Computed values

monoclinic In5As3Sb2 (#5) by GGA-PBE -> average nearest-neighbor distance at the 4-coordinate In site 2.759 angstrom
ZnIn2Se2Te2 (C2) by GGA-PBEsol -> average nearest-neighbor distance at the 4-coordinate In site 2.708 angstrom